* YGaSn [P-62m]: PET-OMAD-S (machine-learned potential) elastic constant C44 32.06 GPa
* SSe7Sn2Zr2, two-dimensional (2D) nanosheet, uniaxially strained in-plane by +2.4%, normal to a shortest lattice vector: GGA-PBEsol work function 5.91 eV
* PtS8Sn3 [R-3m, no. 166], (0001) plane strained biaxially by +1.6%: GGA-PBEsol calculated band gap 0.91 eV
* Br2Mn [C2/m, no. 12]: MS2 net magnetic moment 0.00 μB per atom
* MoReTe4 [P-6m2, no. 187]: DFT-LDA (remark: doubtful: the k-mesh, or the interpolation on it, may be too coarse) density of states at the Fermi level 0.704 states/eV per atom
* Bi2GaSbTe6 [Cm, no. 8], under biaxial strain of +1.5% in the (100) plane, other dimensions fixed: rev-vdW-DF2 energy relative to the unstrained cell 3.390 meV/atom, mean in-plane stress, positive in tension 1.129 GPa
* AgCoO4 [Amm2]: GGA-PBE volume 10.8 Å³ per atom
* BeZnS2 [P3m1]: GGA-PBE formation energy -0.87 eV per atom
* matlockite-type BaClF, +1% strain applied along the [110] axis: GGA-PBE calculated smallest direct gap 5.485 eV
* As4Br3P3, two-dimensional (2D) nanosheet, uniaxial strain of +2.4% parallel to the shortest primitive vector: GGA-PBEsol (remark: doubtful) ionization potential 5.41 eV
* NiPtRh2 [P3m1, no. 156]: PET-OMat-S (machine-learned potential) bulk modulus 227 GPa
* Li2NaPb [Fm-3m, no. 225]: MACE-MPA-0 (machine-learned potential) volume 22.1 Å³ per atom
* high quartz (O2Si), (0001) plane strained biaxially by +3%: GGA-PBEsol calculated band gap 5.43 eV [observed: unstrained O2Si (phase not stated): band gap 8.8 eV]
* Al3CuLi2O6 [C2/m, no. 12]: SevenNet-l3i5 (machine-learned potential) shear modulus (Hill average) 46.94 GPa, Young's modulus (Hill average) 119.5 GPa, Poisson's ratio (Hill average) 0.273, longitudinal speed of sound in a polycrystal 6.263 km/s, transverse speed of sound in a polycrystal 3.502 km/s, elastic Debye temperature 554.0 K
* TiWO5 [I4mm], at 6 GPa: r²SCAN calculated band gap 1.20 eV
* In3Mg3Si2 [Pm, no. 6], (001) plane strained biaxially by -2.4%: GGA-PBE volume 22.5 Å³ per atom